Computed values

compound; symmetry; theory; remark; net magnetic moment μ [μ_B/atom]
SrPtAs2O5; Pmmn, orthorhombic; DFT-r2SCAN; -; 0.0
MnTiTe2; P4/mmm, tetragonal; r²SCAN+rVV10; the magnetic order is undecided; 0.0
Zr4C3; P2/c, monoclinic; DFT-r2SCAN; -; 0.0
barium monoferrite (BaFe2S4); I4/m; DFT-r2SCAN; -; 0.0
Cu2NbO4F; Cmc2_1, orthorhombic; DFT-r2SCAN; -; 0.0
MgPt7; Fm-3m, cubic; DFT-r2SCAN; -; 0.0
Sc2Fe3Sn; P-3m1, trigonal; DFT-r2SCAN; -; 1.1
Mg4Si; I4/mmm, tetragonal; DFT-r2SCAN; -; 0.0
Sr2N2S; P4_2/mmc, tetragonal; DFT-r2SCAN; -; 0.0
Zr3TaW2TcNiC4; P4mm, tetragonal; DFT-PBEsol; -; 0.0
V2Cr4Ga3N3; Cmcm, orthorhombic; DFT-r2SCAN; -; 0.0
La5Sb4P; I4/mmm; r²SCAN+rVV10; -; 0.0
Mg2O(CN2); P6_3/mmc, hexagonal; r²SCAN+rVV10; -; 0.0
Sr3WTe5; I-4, tetragonal; DFT-r2SCAN; -; 0.0
LiMoO3; R3c; DFT-r2SCAN; -; 0.0
LiLa2MnO6; R-3, rhombohedral; r²SCAN+U; -; 0.2
lanthanum monofluoride (LaF); C2, monoclinic; DFT-r2SCAN; the magnetic order is undecided; 0.0
HfTaCrMn2SiH3; Cm; DFT-r2SCAN; -; 0.0
Ti2RuO6; Pmn2_1, orthorhombic; r²SCANh; -; 0.0
FeHgSn2; P-6m2, hexagonal; DFT-r2SCAN; -; 0.0
Y3Rh2Ge; Cmcm, orthorhombic; DFT-r2SCAN; -; 0.0
FeAlTeO6; P-42_1m, tetragonal; DFT-r2SCAN; -; 0.0
Mo2Fe3Si; P4_332, cubic; DFT-r2SCAN; -; 1.3
Mg5Se3; P-3m1, trigonal; r²SCAN+rVV10; -; 0.0